formula, space group, case, functional, remark, result
hexagonal La2O3, No. 164, "C_O, lowest-energy configuration for each charge state", HSE06, not checked against measurements, "change in formation energy at a hydrostatic volume change of -1.5% (charge -2, Fermi level at the valence band top) 134 meV; change in formation energy at a hydrostatic volume change of +1.5% (charge -2, Fermi level at the valence band top) -134 meV; change in formation energy at -2% biaxial strain in the (001) plane (charge -2, Fermi level at the valence band top) 46 meV; change in formation energy at +2% biaxial strain in the (001) plane (charge -2, Fermi level at the valence band top) -296 meV; change in formation energy at -1% strain under uniaxial stress along [100] in the most favourable orientation (charge -2, Fermi level at the valence band top) -52 meV; change in formation energy at +1% strain under uniaxial stress along [100] in the most favourable orientation (charge -2, Fermi level at the valence band top) -38 meV"
GaAs (gallium arsenide), -, "As_i, lowest-energy configuration for each charge state", HSE06, -, "change in formation energy at a hydrostatic volume change of -1.5% (charge -1, Fermi level at the valence band top) 188 meV; change in formation energy at a hydrostatic volume change of +1.5% (charge -1, Fermi level at the valence band top) -185 meV; change in formation energy at -2% biaxial strain in the (001) plane in the most favourable orientation (charge -1, Fermi level at the valence band top) 10 meV; change in formation energy at +2% biaxial strain in the (001) plane in the most favourable orientation (charge -1, Fermi level at the valence band top) -579 meV; change in formation energy at -1% strain under uniaxial stress along [110] in the most favourable orientation (charge -1, Fermi level at the valence band top) -34 meV; change in formation energy at +1% strain under uniaxial stress along [110] in the most favourable orientation (charge -1, Fermi level at the valence band top) -142 meV"
AlN (aluminum nitride), -, "(N_i–N_i) defect complex, lowest-energy configuration for each charge state", HSE06, not checked against measurements, "change in formation energy at a hydrostatic volume change of -1.5% (charge +1, Fermi level at the valence band top) 370 meV; change in formation energy at a hydrostatic volume change of +1.5% (charge +1, Fermi level at the valence band top) -357 meV; change in formation energy at -2% biaxial strain in the (001) plane (charge +1, Fermi level at the valence band top) 943 meV; change in formation energy at +2% biaxial strain in the (001) plane (charge +1, Fermi level at the valence band top) -884 meV; change in formation energy at -1% strain under uniaxial stress along [100] in the most favourable orientation (charge +1, Fermi level at the valence band top) 7 meV; change in formation energy at +1% strain under uniaxial stress along [100] in the most favourable orientation (charge +1, Fermi level at the valence band top) -240 meV"
beta-Si3N4, -, "(C_Si–B_Si) defect complex, lowest-energy configuration for each charge state", HSE06, the supercell may bias an open shell's anisotropy; not checked against measurements, change in formation energy at a hydrostatic volume change of -1.5% (charge 0) -290 meV; change in formation energy at a hydrostatic volume change of +1.5% (charge 0) 269 meV; change in formation energy at -2% biaxial strain in the (001) plane (charge 0) -320 meV; change in formation energy at +2% biaxial strain in the (001) plane (charge 0) 166 meV; change in formation energy at -1% strain under uniaxial stress along [100] in the most favourable orientation (charge 0) -151 meV; change in formation energy at +1% strain under uniaxial stress along [100] in the most favourable orientation (charge 0) -32 meV
Si, -, "(V_Si–C_Si) defect complex, lowest-energy configuration for each charge state", HSE06, the spin is unsure, change in formation energy at a hydrostatic volume change of -1.5% (charge 0) -288 meV; change in formation energy at a hydrostatic volume change of +1.5% (charge 0) 257 meV; change in formation energy at -2% biaxial strain in the (001) plane in the most favourable orientation (charge 0) -764 meV; change in formation energy at +2% biaxial strain in the (001) plane in the most favourable orientation (charge 0) 285 meV; change in formation energy at -1% strain under uniaxial stress along [110] in the most favourable orientation (charge 0) -294 meV; change in formation energy at +1% strain under uniaxial stress along [110] in the most favourable orientation (charge 0) 15 meV
Pt, -, Sn_Pt, PBEsol, this method missed its lab check, change in formation energy at a hydrostatic volume change of -1.5% 106 meV; change in formation energy at a hydrostatic volume change of +1.5% -104 meV; change in formation energy at -2% biaxial strain in the (111) plane 127 meV; change in formation energy at +2% biaxial strain in the (111) plane -87 meV; change in formation energy at -1% strain under uniaxial stress along [100] 12 meV; change in formation energy at +1% strain under uniaxial stress along [100] -13 meV
monoclinic ZrO2, No. 14, "Ni_Zr, lowest-energy configuration for each charge state", HSE06, the supercell may bias an open shell's anisotropy; not checked against measurements, "change in formation energy at a hydrostatic volume change of -1.5% (charge -1, Fermi level at the valence band top) -41 meV; change in formation energy at a hydrostatic volume change of +1.5% (charge -1, Fermi level at the valence band top) 57 meV; change in formation energy at -2% biaxial strain in the (001) plane (charge -1, Fermi level at the valence band top) -146 meV; change in formation energy at +2% biaxial strain in the (001) plane (charge -1, Fermi level at the valence band top) 81 meV; change in formation energy at -1% strain under uniaxial stress along [100] (charge -1, Fermi level at the valence band top) 20 meV; change in formation energy at +1% strain under uniaxial stress along [100] (charge -1, Fermi level at the valence band top) -18 meV"
alpha-quartz SiO2, -, "(V_O–V_O) defect complex, lowest-energy configuration for each charge state", HSE06, not checked against measurements, change in formation energy at a hydrostatic volume change of -1.5% (charge 0) -82 meV; change in formation energy at a hydrostatic volume change of +1.5% (charge 0) 91 meV; change in formation energy at -2% biaxial strain in the (001) plane (charge 0) -177 meV; change in formation energy at +2% biaxial strain in the (001) plane (charge 0) 240 meV; change in formation energy at -1% strain under uniaxial stress along [100] in the most favourable orientation (charge 0) -68 meV; change in formation energy at +1% strain under uniaxial stress along [100] in the most favourable orientation (charge 0) 9 meV
zinc-blende SiGe, F-43m, "interstitial Zn, an ordered alloy, in its lowest form at each charge", HSE06, not checked against measurements, "change in formation energy at a hydrostatic volume change of -1.5% (charge +2, Fermi level at the valence band top) 112 meV; change in formation energy at a hydrostatic volume change of +1.5% (charge +2, Fermi level at the valence band top) -107 meV; change in formation energy at -2% biaxial strain in the (001) plane (charge +2, Fermi level at the valence band top) 385 meV; change in formation energy at -1% strain under uniaxial stress along [110] (charge +2, Fermi level at the valence band top) 187 meV; change in formation energy at +1% strain under uniaxial stress along [110] (charge +2, Fermi level at the valence band top) 37 meV"
sinoite (Si2N2O), -, "(H_i–V_O) defect complex, lowest-energy configuration for each charge state", HSE06, not checked against measurements, "change in formation energy at a hydrostatic volume change of -1.5% (charge -1, Fermi level at the valence band top) -50 meV; change in formation energy at a hydrostatic volume change of +1.5% (charge -1, Fermi level at the valence band top) 63 meV; change in formation energy at -2% biaxial strain in the (001) plane (charge -1, Fermi level at the valence band top) -234 meV; change in formation energy at +2% biaxial strain in the (001) plane (charge -1, Fermi level at the valence band top) 269 meV; change in formation energy at -1% strain under uniaxial stress along [100] (charge -1, Fermi level at the valence band top) -100 meV; change in formation energy at +1% strain under uniaxial stress along [100] (charge -1, Fermi level at the valence band top) 87 meV"
Ta, Im-3m, Be on Ta's site, PBEsol, this method missed its lab check, change in formation energy at a hydrostatic volume change of -1.5% -129 meV; change in formation energy at a hydrostatic volume change of +1.5% 120 meV; change in formation energy at -2% biaxial strain in the (110) plane -221 meV; change in formation energy at +2% biaxial strain in the (110) plane 100 meV; change in formation energy at -1% strain under uniaxial stress along [100] -29 meV; change in formation energy at +1% strain under uniaxial stress along [100] 15 meV
monoclinic HfO2, No. 14, "Mo_Hf, lowest-energy configuration for each charge state", HSE06, the supercell may bias an open shell's anisotropy; not checked against measurements, change in formation energy at a hydrostatic volume change of -1.5% (charge 0) -58 meV; change in formation energy at a hydrostatic volume change of +1.5% (charge 0) 63 meV; change in formation energy at -2% biaxial strain in the (001) plane (charge 0) -107 meV; change in formation energy at +2% biaxial strain in the (001) plane (charge 0) 74 meV; change in formation energy at -1% strain under uniaxial stress along [100] (charge 0) -9 meV; change in formation energy at +1% strain under uniaxial stress along [100] (charge 0) 10 meV